Simulation summary

| Crystal | Space group | System | Theory | ⟨d<sub>NN</sub>⟩ [Å] | Slab thickness between the outermost nuclei [Å] | Minimum atomic pair distance r<sub>min</sub> [Å] |
|---|---|---|---|---|---|---|
| Si2CGe | P3m1 | (11-20) surface, 6.9 Å film | PBEsol | 2.039 | 6.843 | 1.770 |